Simulation summary

Formula; Symmetry; Case; Functional; Remark; Result
Cs2Pt3S2Se2; #42; -; DFT (PBEsol); doubtful; mean electron mass 0.97 m_e
CrRuCuGa; P4mm; at 12 GPa; DFT (PBE); -; net moment 0.00 μB/atom
Cd3Zn3S5Se; #156; -; DFT (PBEsol); -; energy of formation -0.67 eV/atom
silicon disulfide; -; two-dimensional structure; HSEsol; -; calculated smallest direct gap 3.258 eV
MgAlPO5; #14; +2.25% shear deformation between [010] and [001]; DFT (PBEsol); -; calculated smallest direct gap 5.162 eV
gallium dichloride; #52; biaxial ε∥ = +3%, (001) plane; r2SCAN meta-GGA; -; calculated smallest direct gap 4.106 eV
fct CoPt; -; external pressure of 4.5 GPa; DFT (PBEsol); -; "Drude plasma energy (along c) 6.707 eV; resistivity times mean free path, ρλ (mean over directions) 5.635 10⁻¹⁶ Ω m²; resistivity times mean free path, ρλ (in the basal plane) 5.261 10⁻¹⁶ Ω m²; resistivity times mean free path, ρλ (along c) 6.570 10⁻¹⁶ Ω m²"
tetragonal stannous fluoride; -; biaxial ε∥ = -1%, (001) plane; LAK; -; calculated smallest direct gap 4.178 eV